Simulation summary

Formula, System, Method, Remark, Result
an O vacancy with added NH near the interface of amorphous SiO2 on amorphous InGaZnO4 (model 2), 1.3 Å into the amorphous InGaZnO4 from interface 2, r2SCAN meta-GGA, one site in one model; the passivant doesn't stay bonded at the defect; this method missed its lab check, "O–H interatomic distance, q = +6 0.970 Å; ν̃_harm(O-H), charge state +6 3678 cm⁻¹; anharmonic ν̃(O–H) stretch, charge state +6 3493 cm⁻¹; harmonic ω(O-D) at charge state +6 2677 cm⁻¹; anharmonic O–D stretching-mode wavenumber (q = +6) 2579 cm⁻¹"
defect complex V_O + 2 H near the heterointerface of a monoclinic HfO2(001) film on amorphous SiO2, 6.2 Å into the a-SiO2 from interface 1, r2SCAN meta-GGA, one site in one model; the passivant doesn't stay bonded at the defect; this method missed its lab check, "O–H interatomic distance, q = +4 0.999 Å; ν̃_harm(O-H), charge state +4 3136 cm⁻¹; anharmonic ν̃(O–H) stretch, charge state +4 2785 cm⁻¹; harmonic ω(O-D) at charge state +4 2283 cm⁻¹; anharmonic O–D stretching-mode wavenumber (q = +4) 2101 cm⁻¹"
V_In + 3 H near the a-HfO2/a-In2O3 interface, 3.0 Å into the a-In2O3 from interface 1, r2SCAN meta-GGA, one site in one model; this method missed its lab check, "O–H interatomic distance, q = +6 0.995 Å; ν̃_harm(O-H), charge state +6 3092 cm⁻¹; anharmonic ν̃(O–H) stretch, charge state +6 2701 cm⁻¹; harmonic ω(O-D) at charge state +6 2251 cm⁻¹; anharmonic O–D stretching-mode wavenumber (q = +6) 2049 cm⁻¹"
near-interface C_O plus H in an a-HfO2/a-In3GaZn2O8 stack, 0.5 Å into the a-In3GaZn2O8 from interface 1, r2SCAN meta-GGA, one site in one model; the passivant doesn't stay bonded at the defect; the defect moves or rebonds away from this site; this method missed its lab check, "O–H interatomic distance, q = +7 0.984 Å; ν̃_harm(O-H), charge state +7 3387 cm⁻¹; anharmonic ν̃(O–H) stretch, charge state +7 3121 cm⁻¹; harmonic ω(O-D) at charge state +7 2466 cm⁻¹; anharmonic O–D stretching-mode wavenumber (q = +7) 2326 cm⁻¹"